Simulation summary

SCAN predicts that a (010)-oriented surface of ordered In0.2Al0.8As0.6Sb0.4 (Cm) (8.4 Å thick layer) has a VBM depth below vacuum of 5.33 eV.